Compound & System & Functional & Remark & Initial-state chemical shift of the O 1s binding energy from its mean in the defect-free film [eV] & Initial-state chemical shift of the O 1s XPS binding energy from the same atom's defect-free value [eV] \\
\hline
low-density amorphous structure of InGaZnO₄ at 4.75 grams per cubic centimetre & O atom (bonded to 2 In and 2 Zn; 3.12 Å from the defect) at interstitial H (charge -1; as a hydroxyl; nearest metals In at 2.5 Å, Zn at 2.6 Å, In at 2.8 Å, Zn at 2.8 Å and Zn at 2.8 Å) & r²SCAN & not checked against measurements; a learned potential made the glass; metals trap two of the electrons, and in HSE06 such forms are almost never as stable as charge +1; includes a lasting rearrangement of the glass; without the cell's charged background, about 0.2 eV higher per unit of positive charge; with the core hole its sign may differ & 0.71 & 0.19 \\